When AlSb (zincblende, F-43m) is measured, the electron affinity is 3.6 eV (300 K). According to optPBE-vdW, a (100)-oriented surface of AlSb (aluminium antimonide) [P4$_{2}$/mnm] (7.5 Å film) has an electron affinity of 4.70 eV.